Simulation summary

Compound & Symmetry & Theory & Result \\
\hline
Y2Ir2Se & I4/mmm, #139 & DFT-r2SCAN & calculated band gap 0.00 eV \\
MoOsB4 & Pmma, #51 & DFT-r2SCAN & magnetic moment per atom 0.00 μB/atom \\
BaAg2SiS4(001) slab & I222, #23 & r2SCAN+rVV10 & surface energy σ 0.52 J/m2 \\
Sc5ZrN4(012) slab & F222, #22 & r2SCAN+rVV10 & surface energy σ 1.90 J/m2 \\
Hf3ZrC3N & Pm-3m, #221 & DFT-r2SCAN & ρ 11.32 g/cm^3; formation energy with respect to competing phases 14 meV atom⁻¹; cohesive energy of the solid 7.87 eV atom⁻¹; N(EF) 0.17 per eV per atom \\
Na2La2Hf5Be11 & R-3m, #166 & r2SCAN+rVV10 & atomic volume 17.8 A^3/atom \\
Sr4Ti3Nb2O15 & R-3m & DFT-HSE06 & calculated band gap 3.12 eV \\
CaTc2O8 & P-3m1, #164 & r2SCAN+rVV10 & self-trapping energy of the electron polaron 0.40 eV; self-trapped electron level depth 1.27 eV; EST (electron localised on a metal or metalloid) 0.40 eV \\